Computed values

BiPaO4 in Pnna / DFT-r2SCAN / formation energy per atom: -2.79 eV atom⁻¹
YZrCo2Ge4 in Immm / DFT-r2SCAN / rms group velocity of electrons at the Fermi energy: 3.74 10⁵ m/s / plasma energy ratio max(ħω_p)/min(ħω_p): 1.72